Within HSE06, the (100) surface of Rb2TiCl4Br2 in I4/mmm (7.1 Å film) is found to have a computed VBM–CBM gap of 3.3 eV.